{"compound": "hexagonal Ta3CN2", "space_group": "#189", "method": "GGA-PBEsol", "density of electronic states g(E) within roughly 0.2 eV on either side of the Fermi level [states/eV per atom]": 0.450, "free-carrier plasma energy averaged over all directions [eV]": 4.152, "ab-plane unscreened plasma frequency [eV]": 4.637, "c-axis Drude plasma frequency [eV]": 2.952, "orientation-averaged ρλ product [10⁻¹⁶ Ω m²]": 11.91, "ρ0λ within the basal plane [10⁻¹⁶ Ω m²]": 9.680}
{"compound": "orthorhombic CuTiB", "space_group": "#63", "system": "(001) in-plane biaxial strain of -2.25%, no out-of-plane cell relaxation", "method": "r²SCAN", "density of electronic states g(E) within roughly 0.2 eV on either side of the Fermi level [states/eV per atom]": 0.318, "E(ε) − E(0) [meV atom⁻¹]": 16.37, "mean in-plane stress (negative in compression) [GPa]": -11.39}
{"compound": "trigonal FeNa2O2", "space_group": "#164", "method": "PBEsol+SOC", "remark": "not the ground state", "density of electronic states g(E) within roughly 0.2 eV on either side of the Fermi level [states/eV per atom]": 0.468, "largest single-site spin moment (m_max) [Bohr magnetons]": 3.857, "largest magnitude of the atomic orbital moment μL [Bohr magnetons]": 0.026}
{"compound": "HfNbV2C4", "space_group": "Cmmm", "method": "GGA-PBEsol", "density of electronic states g(E) within roughly 0.2 eV on either side of the Fermi level [states/eV per atom]": 0.509, "shear modulus (VRH average) [GPa]": 206.1, "Young's modulus E in the Hill approximation [GPa]": 500.6, "Poisson's ratio νH in the Hill approximation": 0.214, "polycrystalline longitudinal sound velocity [km s⁻¹]": 8.164, "transverse wave speed cT in a polycrystalline solid [km s⁻¹]": 4.923}
{"compound": "tetragonal Zn2ScLa", "space_group": "#123", "method": "DFT-LDA", "density of electronic states g(E) within roughly 0.2 eV on either side of the Fermi level [states/eV per atom]": 1.046, "mean Fermi speed [10⁵ m/s]": 2.734}
{"compound": "monoclinic ordered Si0.5Ge0.125Sn0.375", "space_group": "#3", "system": "+1.2% uniaxial strain parallel to [001]", "method": "AM05", "density of electronic states g(E) within roughly 0.2 eV on either side of the Fermi level [states/eV per atom]": 0.037, "E(ε) − E(0) [meV atom⁻¹]": 0.859, "stress along the uniaxial loading direction (positive for tension) [GPa]": 0.916}
{"compound": "AlB2-type hafnium diboride", "space_group": "#191", "system": "+2% uniaxial strain parallel to [1-100]", "method": "GGA-PBEsol", "density of electronic states g(E) within roughly 0.2 eV on either side of the Fermi level [states/eV per atom]": 0.099, "E(ε) − E(0) [meV atom⁻¹]": 6.821, "stress along the uniaxial loading direction (positive for tension) [GPa]": 11.01}
{"compound": "VMoN2", "space_group": "Pnnm", "system": "on the lattice of NbMoN2", "method": "AM05", "density of electronic states g(E) within roughly 0.2 eV on either side of the Fermi level [states/eV per atom]": 0.559}
{"compound": "rhombohedral NbBSe", "space_group": "#166", "method": "HSE06+D3(BJ)", "density of electronic states g(E) within roughly 0.2 eV on either side of the Fermi level [states/eV per atom]": 0.171, "shear modulus (VRH average) [GPa]": 79.63, "Young's modulus E in the Hill approximation [GPa]": 189.7, "elastic modulus C11 [GPa]": 327.9, "elastic modulus C12 [GPa]": 59.83, "elastic modulus C13 [GPa]": 25.62}
{"compound": "rhombohedral zirconium ditelluride", "space_group": "#166", "system": "(0001) in-plane biaxial strain of +0.5%", "method": "HSE06+D3(BJ)", "density of electronic states g(E) within roughly 0.2 eV on either side of the Fermi level [states/eV per atom]": 0.194, "mean Fermi speed [10⁵ m/s]": 5.704, "E(ε) − E(0) [meV atom⁻¹]": 0.288, "mean in-plane stress (negative in compression) [GPa]": 0.446}
{"compound": "Mg2CoSn", "space_group": "P63/mmc", "system": "+2% uniaxial strain along [11-20], other dimensions held", "method": "GGA-PBEsol", "density of electronic states g(E) within roughly 0.2 eV on either side of the Fermi level [states/eV per atom]": 0.604, "E(ε) − E(0) [meV atom⁻¹]": 3.758, "stress along the uniaxial loading direction (positive for tension) [GPa]": 3.062}
{"compound": "orthorhombic Pb3Ge5", "space_group": "#25", "system": "in the Sn3Ge5 lattice", "method": "OFR2", "density of electronic states g(E) within roughly 0.2 eV on either side of the Fermi level [states/eV per atom]": 0.137}